amorphous indium gallium oxide with an atomic In:Ga ratio of 1:1, Ga atom (with a share of the trapped electrons; neighbours O at 1.84 and 1.86 Å; nearest metal In at 2.76 Å; 2.09 Å from the defect) at an O vacancy holding one H (charge -1; as H on metal; the missing O was bonded to 1 In and 2 Ga; nearest metals Ga at 1.9 Å, Ga at 2.1 Å, In at 2.2 Å, In at 3.5 Å and Ga at 3.7 Å) by HSE06 on r2SCAN geometries (remark: such values missed their lab check; a learned potential made the glass; metals trap two of the electrons, and in HSE06 such forms are almost never as stable as charge +1) → ⁷¹Ga quadrupole coupling C_Q (eQV_zz/h) 54.1 MHz, asymmetry parameter of the nuclear quadrupole interaction 0.32
a-InGaZnO4 model prepared by cooling at 270 K/ps, O atom (bonded to 1 In, 2 Ga and 1 Zn; 2.68 Å from the defect) at an O vacancy holding one H (charge +1; as H on metal; the missing O was bonded to 2 In and 2 Zn; nearest metals Zn at 1.7 Å, Zn at 2.0 Å, In at 2.1 Å, In at 3.0 Å and In at 3.5 Å) by LAK on r2SCAN geometries (remark: such values missed their lab check; a learned potential made the glass) → ¹⁷O quadrupole coupling constant (C_Q) 3.67 MHz
polar orthorhombic (Pca21) ZrO2 with N on 3.12% of the anion sites and compensating vacancies on 1.56% of the O sites, (111) film at -2% biaxial strain, Zr32O61N2 cell by DFT (PBEsol) (remark: not checked against measurements) → direction-averaged clamped-strain static permittivity 25.7, ε_zz^S (static, z along the film normal) 27.1, ε_∞ (mean) 5.61, long-axis (a) static dielectric constant, strain-clamped 21.8, ε_b at fixed strain (static) 26.4, ε_cc(0) at fixed strain, c being the polar axis 28.9
I⁻ production by DEA to gas-phase CHFClI with CHFCl as the neutral fragment by r2SCAN-D4//ωB97X-D3(BJ) (remark: not checked against measurements) → thermodynamic energy threshold E_thr at 0 K -1.07 eV
bare Cu(111) surface, reaction Hf(NMe2)4 → C8H23HfN4* + H* (by C-H scission; Hf(NMe2)4 = tetrakis(dimethylamido)hafnium) at a full inhibitor layer of (dimethylamino)dimethyl(octyl)silane (bound by SiMe2(nOct)(NMe2) → SiC12H28N* + ½ H2; 1.3 per nm²), supercell area of 1.48 nm² by optB88-vdW//r2SCAN+rVV10 (remark: not checked against measurements; the inhibitors move aside, over an unknown barrier) → energy of the adsorbed products relative to the separated reactants 0.52 eV
MoCl4 + SiH2Cl2 → Mo(SiHCl2)Cl3 + HCl (silylation, gas phase) by CCSD(T)//ωB97X-D3(BJ) (remark: not checked against measurements) → enthalpy of reaction at 298 K 68.3 kJ mol⁻¹
non-crystalline In–Ga–Zn oxide with [In]:[Ga]:[Zn] = 1:3:2, Ga atom (bonded to 4 O; 3.45 Å from the defect) at an O vacancy holding one H (charge +1; as H on metal; the missing O was bonded to 3 Ga; nearest metals Ga at 1.7 Å, Ga at 2.0 Å, Ga at 2.2 Å, Ga at 3.5 Å and Ga at 3.5 Å) by DFT (r2SCAN) (remark: such values missed their lab check; a learned potential made the glass) → ⁷¹Ga quadrupole coupling C_Q (eQV_zz/h) -7.7 MHz, asymmetry parameter of the nuclear quadrupole interaction 0.69
the reaction cyclo[C(CHCH3)CHCHCHCH]* → cyclo[C(CHCH2)CHCHCHCH]* + H* on Ru(10-11) by harmonic transition-state theory on rev-vdW-DF2 (remark: this method missed its lab check on barriers) → decadic logarithm of the forward rate coefficient in s⁻¹ at 200 °C 10.7, decadic logarithm of the forward rate coefficient in s⁻¹ at 300 °C 11.1, decadic logarithm of the forward rate coefficient in s⁻¹ at 400 °C 11.4, log10 of the reverse rate constant in s⁻¹ at 300 °C, per site at unit coverages 6.4, log10 of the reaction probability per gas-surface collision at 300 °C 0.0
Si(100)-(2×1):Cl with one Cl on each dimer atom, etch step Cl2(g) → Cl (near the surface, with no covalent bond to it) + Cl (on a further Si), with none of the surface's bonds parted (the first reaction of Cl2 near the Si-Ge back bond of (*Ge)SiCl3; once the site has reacted with 2 Cl2; Ge in place of two of the site's Si neighbours), cell area 1.18 nm² by transition-state theory on rev-vdW-DF2//r2SCAN+rVV10 (remark: r2SCAN+rVV10 missed its lab check on barriers; a higher saddle may lie on the way; another bond may react more easily; includes the strain of a crowded layer) → lg(r/s⁻¹) per free surface site at 25 °C, starting from the gas at a pressure of 1 Torr -14.1, lg(r/s⁻¹) per free surface site at 250 °C, starting from the gas at a pressure of 1 Torr -7.0, lg(r/s⁻¹) per free surface site at 600 °C, starting from the gas at a pressure of 1 Torr -3.1, log10(k/s⁻¹) from the adsorbed state at 25 °C -7.3, log10(k/s⁻¹) from the adsorbed state at 250 °C 0.8
gas-phase reaction GeMe3(tBu) → GeMe3 + tBu by PBE0-D3(BJ) → BDE at 298 K 282.5 kJ mol⁻¹, entropy of reaction at 298 K and 1 bar 206 J/(mol K)
gas-phase reaction MoOCl4 + Si(OCH3)(OSiH3)3 → MoO(CH3O)Cl3 + SiCl(OSiH3)3, second reactant: a molecular model of a methoxy group; surface modeled: silica by PW6B95-D3(BJ)//ωB97X-D3(BJ) (remark: not checked against measurements) → enthalpic barrier at 298 K from infinitely separated reactants along the singlet reaction path 33.8 kJ mol⁻¹
gaseous Fe(tfac)2, tfac: trifluoroacetylacetonato by ωB97M-V//PBE0-D3(BJ) → multiplicity (2S + 1) of the ground state 5
diamond-cubic Ge in Fd-3m, Ir on Ge's site, net spin 0 μB at charge +1 and 1 μB at charge 0 by HISS (remark: the carrier changes its orbital on the way; from an extrapolated curve; such barriers missed their lab check, and real ones can be far lower) → E_b,n (classical, CC diagram, q = +1 before capture) 0.59 eV
antimony-doped Si3Ge (P-4m2) with [Sb_Si] = 1.5×10²¹ cm⁻³ (4.17% of that sublattice), ordered alloy, periodic array of neutral dopants, site beside 2 Si and 2 Ge, at the undoped r2SCAN lattice, site symmetry mm2, no spin-orbit coupling by TASK on r2SCAN geometries (remark: the same calculation in HSE06 missed its lab check; another form is close in energy, and other methods may prefer it; the sampled k-points may miss some valleys) → Fermi level with the valence band maximum set to zero 1.306 eV, electron conductivity effective mass 0.458 m0, ħω_p 2.13 eV
Y/Nb-substituted CaTiO3 in the perovskite structure (1 Ti-site Y and 1 Ti-site Nb per 8 f.u.), lowest-energy config. found, stress = 0, SG P1, pseudocubic a ≤ b ≤ c, single domain, 0 K, const. strain by r2SCAN+rVV10 with PBEsol's Born charges and ε∞ (remark: this method missed its lab check; seems to include a switch that may be irreversible; the cell is polar, so this may be a frozen ferroelectric's response; r2SCAN+rVV10 overestimates undoped CaTiO3's permittivity) → secant permittivity along a between ±1 MV/cm 163, induced polarization along the a axis at 1 MV/cm for the stiffer field polarity 8.12 μC/cm², dielectric energy density under 1 MV/cm applied in the less polarizable sense along a 3.33 J/cm³, dielectric polarisation induced along a by a 1 MV cm⁻¹ field in the higher-permittivity sense 20.60 μC/cm², energy stored per unit volume at 1 MV/cm along a, in the more easily polarised sense 8.50 J/cm³
dissociation of adsorbed IrF into adsorbed Ir and F on Ir(211) with 11.0 preadsorbed O atoms per nm², A = 1.09 nm² by RPBE//rev-vdW-DF2 (remark: this method puts whole depositions too far uphill; the layer rearranges into a higher form than its reference, and a lower one may exist; an adsorbed state may be short-lived; the search may have missed a lower arrangement of the layer) → ΔE_rxn (species adsorbed separately) -0.10 eV